Compound & Space group & System & Method & Ionization energy [eV] \\
\hline
Rb$_{5}$Cl$_{4}$I & C2/m & (110) facet, 13.4-Å-thick slab & r2SCAN & 5.6 \\
Al$_{2}$PAs & - & (110) surface slab, ~8 Å thick, outermost As replaced by N & r2SCAN & 5.2 \\
MgSnBi₂ & I4̄2d, no. 122 & (110) surface, 11.9 Å film & HSEsol & 4.7 \\
InI$_{2}$ & Pnna & (001) facet, 11.0-Å-thick slab & r2SCAN & 6.3 \\